Q: What does PBEsol give for Ti2Rh (space group I4/mmm) (-3% uniaxial strain along [001], other dimensions held) (remark: without LO-TO splitting)?
A: The highest zone-center phonon frequency is 362 cm⁻¹.